formula	space group	system	functional	remark	result	experiment
PtPdZnGa	P4mm	-	vdW-DF2	-	calculated band gap 0.0 eV	-
hexagonal dicobalt germanide	-	-	AM05	-	DOS near E_F (about ±0.2 eV) 1.076 states/eV per atom	-
NaIn3As2S2	P-4m2	-	r2SCAN meta-GGA	-	calculated E_g (direct) 0.744 eV	-
BaMg6Cu2Au2	Amm2	-	r2SCAN+rVV10	doubtful: it includes the strain energy of another functional's geometry	formation energy from the elements -0.3 eV/atom	-
CdRuNi2C	P4/mmm	-	r2SCAN meta-GGA	-	DOS near E_F (about ±0.2 eV) 0.368 states/eV per atom	-
Ru2CoSn	F-43m	-	DFT (PBEsol)	-	formation energy from the elements 0.3 eV/atom	-
Ta2WSiC4	P3m1	-	PET-OMAD-S (machine-learned potential)	-	elastic stiffness constant C44 47.79 GPa; ν_H 0.358; v_L (polycrystal) 5.613 km/s; polycrystalline transverse sound velocity 2.642 km/s; Debye temperature Θ_D from the average sound velocity 379.3 K	-
Y3RuSn3Ge2	P-62m	-	PET-MAD-S 1.6 (machine-learned potential)	without LO-TO splitting	maximum zone-center phonon frequency (no LO-TO splitting) 206 cm-1	-
NbWS4	P2/m	-	r2SCAN+rVV10	-	calculated band gap 0.0 eV	-
InTe	-	sheet	DFT-LDA	-	mean in-plane stiffness (2D Young's modulus) 45.11 N/m	-
C10H10Au2Cl2N2O2	P-1	-	r2SCAN+rVV10	doubtful	hole effective mass (harmonic mean over directions) 5.272 m_0	-
Ruddlesden-Popper barium orthostannate	I4/mmm	uniaxially strained by +1% along [110]	HSE06 hybrid DFT	-	unit-cell parameter a 4.171 Å; lattice constant c 13.22 Å; density ρ 6.602 g/cm³; average nearest-neighbor distance 2.228 Å; minimum first-shell distance around Sn 2.057 Å; distance from Sn to its farthest first-shell neighbor 2.086 Å	Ba2SnO4 (I4/mmm): density = 6.4 g/cm³ (nanostructure, experimental, nanocrystalline powder, hydrostatic in toluene); unstrained Ba2SnO4 (K2MgF4 type, I4/mmm): a = 4.14, c = 13.295 Å
Pb3Sn2HgTe6	C2/m	-	HSE06 hybrid DFT	-	bulk elastic modulus 43 GPa	-
face-centered cubic xenon	-	-	PBEsol+D3+SOC	-	effective mass of electrons 0.39 m_0	-
CaNiF6	R-3	+3.6% isotropic strain within the (11-20) plane	DFT (PBEsol)	doubtful: two programs disagree under PBEsol	reflectivity R(λ = 589 nm) 11.26 %; optical constant n at 589 nm 2.003	-
AgLi8	I4/mmm	-	DFT (PBEsol)	-	volume 18 Å³ per atom	-